We ran rev-vdW-DF2 on the decomposition of surface-bound Al(CH3)F to surface-bound Al(CH3) and fluorine adatom on Mo(321) (remark: this method missed its lab check) and found that its transition-state energy relative to the adsorbed reactant is 0.09 eV.
We ran a collision-limit estimate on CCSD(T)//PBE0-D3(BJ) on the gas-phase reaction SnMe3(iPr-amd) → SnMe3 + iPr-amd (iPr-amd: N,N'-diisopropylacetamidinato) (remark: not checked against measurements) and found that its common logarithm of an upper bound on the high-pressure-limit rate constant in s⁻¹ at 200 °C is -13.8, its common logarithm of an upper bound on the high-pressure-limit rate constant in s⁻¹ at 300 °C is -7.8 and its common logarithm of an upper bound on the high-pressure-limit rate constant in s⁻¹ at 400 °C is -3.6.
We ran RPBE on r²SCAN geometries on Zn on Ir's site at the intrinsic stacking fault on (111) in Ir [Fm-3m] (remark: not checked against measurements) and found that its ΔE_seg (site adjacent to the fault plane, nearest position, negative = segregation favored) is -0.288 eV.
We ran DD-RSH-CAM on antimony at the aluminum position in CuAu-ordered Ga0.5Al0.5As [P-4m2, tetragonal] (alloy with ordered site occupancies) and found that its most positive stable charge is 2 e.
When one H2 molecule in amorphous SiBCN containing 8 atomic percent hydrogen (modeled as Si28B24N54C8H10) (one simulation cell's bottleneck, Si5B2N7 ring, centered 1.68 Å from the closest atom of the pristine glass, closest contact H···H = 1.81 Å) is calculated with transition-state theory on r²SCAN+rVV10 (remark: not checked against measurements; the glass is a bond-switching model; for the intact gas, which may also react with the glass; uncertain by an order of magnitude or more; a real film may be far more permeable), the decadic logarithm of the gas permeability coefficient in mol·m⁻¹·s⁻¹·Pa⁻¹ for that cell at infinite dilution and 25 °C is -20.7, the decadic logarithm of the gas permeability coefficient in mol·m⁻¹·s⁻¹·Pa⁻¹ for that cell at infinite dilution and 200 °C is -17.9 and the decadic logarithm of the gas permeability coefficient in mol·m⁻¹·s⁻¹·Pa⁻¹ for that cell at infinite dilution and 400 °C is -16.5.
We ran r²SCAN on In on Al's site at the intrinsic stacking fault on (111) in AlAs [F-43m] (charge 0) and found that its Q_Bader(In), site nearest the fault plane is 0.85 e, its d_NN(In), site closest to fault plane is 2.607 Å, its Bader charge of In far from the fault is 0.84 e, its d_NN(In) far from the fault is 2.603 Å and its relaxation volume at a bulk-like site far from the fault plane is 9.7 Å³.
When an In atom (bonded to 5 O; to 6 O without the defect; 3.70 Å from the defect) at interstitial H (charge -1; as a hydroxyl; nearest metals Ga at 2.2 Å, Zn at 2.3 Å, Ga at 2.7 Å, Ga at 2.7 Å and In at 3.0 Å) in amorphous InGaZnO4 is calculated with r²SCAN (remark: not checked against measurements; a learned potential made the glass; metals trap two of the electrons, and in HSE06 such forms are almost never as stable as charge +1; without the cell's charged background, about 0.2 eV higher per unit of positive charge; with the core hole its sign may differ), the initial-state In 1s core-level binding energy shift relative to the In average in the defect-free film is 0.07 eV and the In 1s binding energy shift without final-state effects, relative to the same atom in the absence of the defect is 0.15 eV.
When the Σ5 (210)[001] symmetric tilt grain boundary in bcc Nb is calculated with r²SCAN (remark: not checked against measurements), the separation energy is 3.57 J/m2.
We ran r²SCAN+rVV10 on the band of the Si-H stretch of SiH bonded to three Si (4 modes per cell) at the reacting site after the step Si-H* + MoO2Cl2 → Si-MoO2Cl* + HCl on Si(110) with each topmost Si atom capped by a single H (slab model with a cell area of 1.3 nm²) (remark: the product may have lower forms) and found that its harmonic freq. (intensity-weighted avg.) is 2170 cm^-1, its Morse-estimated fundamental ν_01 is 2091 cm^-1 and its harmonic frequency of the deuterated isotopologue (D replacing H) is 1560 cm^-1.
We ran GGA-PBEsol on the band of the umbrella of CH3 bonded to Si (mixed with the bend of CH bonded to three C; 2 modes per cell) at the reacting site after the step C-H* + SiMe3(NMe2) → C-SiMe3* + HNMe2 on H-passivated diamond(111) with a single H on each top-layer C (slab model with a cell area of 0.9 nm²) (remark: the product may have lower forms) and found that its harmonic freq. (intensity-weighted avg.) is 1212 cm^-1.
We ran r²SCAN on HSE06 geometries on a vacancy of O next to interstitial H in monoclinic HfO2 [P21/c] (charge -2, spin 1/2, on the O site with 4 Hf at a mean 2.20 Å, about C1 symmetry, nucleus: Hf with 6 O at 2.06 to 2.26 Å, 3.38 Å from the atom with the most spin) (remark: hardly checked against measurements for such a metal; the orbital term is left out, and may be large; the isotropic part lacks core polarization) and found that its ¹⁷⁷Hf isotropic hyperfine parameter a_iso is 85.5 MHz and its ¹⁷⁷Hf anisotropic hyperfine parameter b (A∥ = a + 2b) is 6.26 MHz.
When wurtzite-phase ZnO (ε = +2% (biaxial), (0001) film, collective wurtzite-to-wurtzite inversion via the layered-hexagonal geometry) is calculated with HSE06 on r²SCAN+rVV10 geometries, the calculated VBM–CBM gap (at the transition state) is 2.9 eV.